Simulation summary

At the r2SCAN on r2SCAN+rVV10 geometries level, an isolated slab with 5 metal-atom layers built from bulk P42/nmc HfO₂ in the (101) orientation (indexed on a 3.6 × 3.6 × 5.2 Å cell, with 4 H2O taken up on each face per 45 Å² cell) (remark: not checked against measurements; it may have no barrier to the lower form; some molecules are loosely bound and turn easily; sensitive to the arrangement of H; only metastable) shows an absolute vacuum-level difference between the two surfaces of 0.24 eV.
At the r2SCAN+rVV10 level, a free-standing (100) film of 6 cation layers cut from monoclinic (P21/c) Hf0.5Zr0.5O2 (Hf and Zr in alternate planes, with 2 HF taken up on each face per 27 Å² cell) (remark: not checked against measurements; sensitive to the arrangement of H) shows an absolute vacuum-level difference between the two surfaces of 0.00 eV and a Δ(E_vac − E_VBM) relative to the bare film (bulk VBM, mean of the two faces) of 0.11 eV.
According to PBEsol on r2SCAN+rVV10 geometries, a polar o-phase (Pca21) ZrO₂ (010) film with 4 layers of metal ions and vacuum on both sides (polar axis c, with 2 H2O taken up on each face per 27 Å² cell) (remark: not checked against measurements; it may have no barrier to the lower form; sensitive to the arrangement of H; only metastable) has an absolute vacuum-level difference between the two surfaces of 0.00 eV.